Crystal; Symmetry; Case; Functional; Remark; Result
aqueous conversion of [Ni(C2H7NO)(H2O)4]²⁺ (octahedral, triplet, ligand bound by 1 alcohol OH and 1 amine N, protonated at coordinated alcohol O) to [Ni(C2H7NO)(H2O)5]²⁺ (octahedral, triplet, ligand bound by 1 amine N, protonated at alcohol O); -; "balanced by liquid water; ligand, in any protonation state: ethanolamine"; LC-ωPBE-D3(BJ)/SMD//B3LYP-D4 with no outer waters; not checked against measurements; standard Gibbs energy change (ΔG°, 25 °C) 24.1 kJ mol⁻¹
gaseous OsI; -; name: osmium monoiodide; CCSD(T)//ωB97X-D3(BJ); "not checked against measurements; includes a large, rough spin-orbit shift; not a one-electron transition, so may not be a spectrum's first strong band"; vertical ionization energy 8.07 eV
reaction TaH2Cl(g) → TaHCl(g) + H(g); -; -; r2SCAN-D4//ωB97X-D3(BJ); "not checked against measurements; a ground state's spin is unsure"; bond dissociation energy (BDE) at 0 K 3.20 eV
bare Ru(0001) surface; -; "reaction [C6H5N]H* + Ru(EtCp)(NC4H4) → [C6H5N]Ru(NC4H4)* + EtCpH (Ru(EtCp)(NC4H4) = (ethylcyclopentadienyl)(pyrrolyl)ruthenium) at a full inhibitor layer of aniline (bound by aniline → C6H6N* + ½ H2; 1.9 per nm²), in-plane cell area 1.57 nm², pressure of the gas 10 Pa"; transition-state theory on optB88-vdW//r2SCAN+rVV10; "not checked against measurements; a higher saddle may lie on the way; other bonds change too; with estimated vibrations"; log10 of the rate constant from the adsorbed state in s⁻¹ at 250 °C -4.7
α-alumina; R-3c; C(i), net spin moment: 1 μB for charge +1, 0 μB for charge 0, metastable defect configuration for charge +1; HSE; "one charge is never the lowest (negative U); such values missed their lab check"; "emission bandwidth at 0 K for electron capture by a center of charge +1 0.84 eV; emission FWHM at 0 K for hole capture in charge state 0 0.79 eV"
amorphous GaZnO_x (Ga/Zn = 5/1); -; "Ga atom (bonded to 5 O; 3.56 Å from the defect) at an O vacancy holding one H (charge -1; as H on metal; the missing O was bonded to 2 Ga and 1 Zn; nearest metals Ga at 1.2 Å, Ga at 1.8 Å, Zn at 2.5 Å, Ga at 3.3 Å and Ga at 3.3 Å)"; HSE06 on r2SCAN geometries; "such values missed their lab check; a learned potential made the glass; metals trap two of the electrons, and in HSE06 such forms are almost never as stable as charge +1; the sign means little, as η is near 1"; quadrupole interaction constant C_Q of the ⁷¹Ga nucleus -15.4 MHz
neutral N atom interacting with a neutral S atom in vacuum; -; lowest-energy state found, zero impact parameter, as a function of c.m. collision energy; scalar-relativistic CCSD(T); not checked against measurements; "minimum approach distance at an energy of 1 eV 1.173 Å; minimum approach distance at an energy of 3 eV 1.137 Å; minimum approach distance at an energy of 10 eV 1.052 Å; minimum approach distance at an energy of 30 eV 0.923 Å; minimum approach distance at an energy of 100 eV 0.732 Å; minimum approach distance at an energy of 300 eV 0.506 Å"
isolated Cr atom on a single MoS2 layer; -; -; transition-state theory on HSE06//r2SCAN+rVV10 with r2SCAN+rVV10's prefactor; the same calculation in r2SCAN+rVV10 missed its lab check on barriers; "site-to-site jump frequency per path along the easiest direction at 25 °C 4.4e+09 s⁻¹; site-to-site jump frequency per path along the easiest direction at 100 °C 1.8e+10 s⁻¹; site-to-site jump frequency per path along the easiest direction at 250 °C 8.6e+10 s⁻¹; site-to-site jump frequency per path along the easiest direction at 400 °C 2.1e+11 s⁻¹"
bare W(110) surface; -; "reaction Hf(OiPr)4 → Hf(OiPr)3* + OiPr* (Hf(OiPr)4 = tetraisopropoxohafnium) at a full inhibitor layer of butanethiol (bound by BuSH → C4H9* + S* + ½ H2; 2.7 per nm²), lateral cell area: 1.48 nm²"; r2SCAN+rVV10; "not checked against measurements; the inhibitors move aside, over an unknown barrier"; final-state energy with products adsorbed, relative to reactants at infinite separation -1.06 eV
trimolybdenum silicide; Pm-3n; Ti(Mo); PBEsol + defect scattering theory; not checked against measurements; dilute-limit defect resistivity per at.% 3.22 μΩ cm per at.%
TiI4/Si(100)-(2×1)-H (one H bonded to each dimer atom); -; undissociated, 0.85 molecules/nm²; HSE06-D3//r2SCAN+rVV10; not checked against measurements; energy of adsorption, negative when adsorption is favorable -0.81 eV
the gas-phase reaction W(OtBu)6 + H2O → W(OH)(OtBu)5 + tBuOH; -; -; transition-state theory on r2SCAN-D4//PBE0-D3(BJ); "not checked against measurements; the barrier from the reactants' complex may be much higher"; "log10 of the pseudo-first-order rate coefficient (s⁻¹) at 200 °C under 100 Pa of the co-reactant -16.0; log10 of the pseudo-first-order rate coefficient (s⁻¹) at 300 °C under 100 Pa of the co-reactant -13.1; log10 of the pseudo-first-order rate coefficient (s⁻¹) at 400 °C under 100 Pa of the co-reactant -11.0"
Ir(111) with 8.8 F per nm² on its terrace; -; etch step *IrF3 + *F → IrF4(g) (the Ir is an adatom, and takes F from the terrace), 1.02 nm² cell; transition-state theory on RPBE//r2SCAN+rVV10; "not checked against measurements; the products lie above the transition state"; "log10 of the rate constant for crossing the barrier (in s⁻¹) at 25 °C -3.0; log10 of the rate constant for crossing the barrier (in s⁻¹) at 250 °C 3.8; log10 of the rate constant for crossing the barrier (in s⁻¹) at 600 °C 7.4"
bare Cu(111) surface; -; "reaction RuO4 → RuO3* + O* at a full inhibitor layer of butylphosphonic acid (bound by BuPO3H2 → PC4H10O3* + ½ H2; 5.4 per nm²), in-plane cell area 1.48 nm², pressure of the gas 10 Pa"; transition-state theory on r2SCAN+rVV10; "not checked against measurements; a higher saddle may lie on the way; from a constrained structure, not a true saddle; the adsorbed precursor is ionized, so this holds only at about one per cell; the inhibitors move aside, over an unknown barrier; with estimated vibrations"; "log10(A / s⁻¹) for the reaction from the adsorbed state at 250 °C 11.6; log10 of the rate constant from the adsorbed state in s⁻¹ at 250 °C -2.6"
RuO4 adsorption complex on clean Ta(110); -; coverage 0.81 per nm², reacted: split into RuO (on Ta) and 3 × O (on Ta), 3 Ru-O bonds opened; vdW-DF2; -; shortest bond from adsorbate Ru to surface Ta 2.44 Å
aqueous ligand exchange [Co(H2O)6]²⁺ + I⁻ → [CoI(H2O)5]⁺ + H2O; -; -; ωB97M-V/SMD//B3LYP-D4 with 12 explicit outer waters; "this method missed its lab check; the method's mean absolute error on like measurements is 1.8 log units"; "log stability constant (log₁₀ K) at 25 °C -1.2; standard Gibbs free energy change for the reaction at 25 °C 6.6 kJ mol⁻¹"
gas-phase dissociation ZrCl3(OPh)⁻ → ZrCl2(OPh)⁻ + Cl; -; -; ωB97M-V//ωB97X-D3(BJ); not checked against measurements; energy of dissociation at 0 K 5.10 eV
amorphous InGaZnO4 surface bearing 6.9 OH groups per nm²; -; "reaction [C4H9S]* + Hf(NMe2)4 → NMe2* + [C4H9S]Hf(NMe2)3 (Hf(NMe2)4 = tetrakis(dimethylamido)hafnium) at a full inhibitor layer of butanethiol (bound by BuSH + OH* → C4H9S* + H2O; 5.2 per nm²), lateral cell area: 1.16 nm²"; r2SCAN+rVV10; "not checked against measurements; one patch of a glass that a learned potential made; the slab has a lower form"; final-state energy with products adsorbed, relative to reactants at infinite separation 0.25 eV
amorphous HfO2 with 6.7 OH per nm²; -; reaction OH* + BuSH → SBu* + H2O (BuSH = butanethiol), 1.19 nm² cell, gas at 10 Pa; transition-state theory on r2SCAN+rVV10; "this method missed its lab check on sticking probabilities; a lower path may exist; one patch of a glass that a learned potential made; with estimated vibrations"; "log10(A / s⁻¹) for the reaction from the adsorbed state at 250 °C 12.7; log10 of the rate constant from the adsorbed state in s⁻¹ at 250 °C 8.9"
HfNi2Si2; I4/mmm; r2SCAN structure; LAK; -; average Fermi velocity 5.91 ×10⁵ m/s
amorphous In-Zn oxide (In:Zn = 1:3); -; "O atom (bonded to 2 In and 2 Zn; 2.89 Å from the defect) at an O vacancy holding one H (charge -1; as H on metal; the missing O was bonded to 2 In and 2 Zn; nearest metals Zn at 1.8 Å, In at 2.0 Å, In at 2.3 Å, Zn at 2.4 Å and Zn at 3.3 Å)"; r²SCAN; "such values missed their lab check; a learned potential made the glass; it may ionize in a larger cell; metals trap two of the electrons, and in HSE06 such forms are almost never as stable as charge +1"; "C_Q (e²qQ/h) of ¹⁷O 2.28 MHz; electric field gradient asymmetry parameter 0.80"
monoclinic (P21/c) HfO2 with Te on 12.5% of the cation sites; -; stress-free, one quasi-random Hf28Te4O64 cell; r2SCAN+rVV10; not checked against measurements; average high-frequency dielectric constant ε∞ 4.83
wurtzite AlN co-doped with Mg (16.7% of cation sites) and Ti (16.7% of cation sites); -; film orientation (0001), -1% biaxial strain, single quasi-random Al32Mg8Ti8N48 supercell, mono-domain; DFT-LDA; the same calculation in r2SCAN+rVV10 missed its lab check; clamped-film piezoelectric coefficient d33,f along the film normal 6.51 pm/V
pristine Mo(110); -; ordered monolayer of the sulfonic acid C18H38O3S (R-SO3H → RSO3* + ½ H2, R = octadecyl), packing density 4.09 molecules/nm², 2 per supercell; rev-vdW-DF2; -; "no. of gauche bonds in tails 0 per cell; mean number of adsorbate–substrate bonds 3 per molecule; mean molecule–substrate oxygen–molybdenum bond distance 2.26 Å"